DFT results

r2SCAN+rVV10 predicts that Na2Ni2NpTe4 (space group C2/m) has a DOS(EF) of 0.45 per eV per atom.
DFT (r2SCAN) gives Sr2CaSi2 (space group P4/mbm) a saturation magnetization of 0.023 T and an electron spin polarisation at εF of 54 %.
r2SCAN shifted to the HSE06 gap gives Bi4Ta2O11 (space group P-1) a photon energy hν at the 1 per micron onset of direct absorption of 4.17 eV, a calculated onset energy in excess of the band gap Eg of 0.11 eV, a photon energy hν at the 10 per micron onset of direct absorption of 4.38 eV, an optical absorption coefficient for vertical transitions at a wavelength of 589 nm of 0.00 per μm and an ideal solar cell efficiency η (thickness L = 0.5 μm, direct absorption) of 0.0 %.
r2SCAN+U gives Mn2SnV3(PO4)6 (space group P1) a C45 of 5.4 GPa, a C46 of 0.2 GPa and a C56 of -0.7 GPa.
hybrid DFT (HSE06) predicts that Sr4RuNbO8 (space group Cmmm) has a calculated direct band gap of 1.63 eV.
r2SCAN+U gives Ba3MgW2O9 (space group C2) a number of electrons in occupied 5p states per Ba atom of 5.9, a normalized first moment of the occupied Ba 5p projected density of states about the VBM of -12.51 eV, a number of electrons in occupied 5d states per W atom of 3.3, a normalized first moment of the occupied W 5d projected density of states about the VBM of -5.25 eV, a number of electrons in occupied 2p states per O atom of 5.1 and a normalized first moment of the occupied O 2p projected density of states about the VBM of -4.25 eV.
DFT (r2SCAN) predicts that CsK3Bi2O5 (space group Cm) has a volume of 23.3 A^3/atom.
DFT (r2SCAN) gives LaPdCuIn (space group R3m) a L* (CIELAB colour) of 72, an a* (CIELAB colour) of 5, a b* coordinate in CIELAB colour space of 5 and a C* value in CIELAB color space of 7.